PBEsol on r2SCAN geometries gives Sb at the Al position (Sb_Al) in Ni2Al3 (P-3m1, #164) (most favorable crystallographically distinct site, rich conditions limited only by the pure elements or spontaneous vacancies, no other intermetallics or compounds included) (remark: not checked against measurements) a solution energy of Sb under Ni-rich conditions, relative to bulk Sb of -0.32 eV and a solution energy of Sb under Al-rich conditions, relative to bulk Sb of 0.72 eV.